Simulation summary

With MGGAC, we obtain for triclinic InTlBa2Br5Cl (space group P1, triclinic) (remark: doubtful) an electron effective mass of 1.46 m0.

Calculations on rhombohedral Hg5Mg2S7 (space group R3m, rhombohedral) with r²SCAN+rVV10+SOC yield an electron effective mass of 0.07 m0.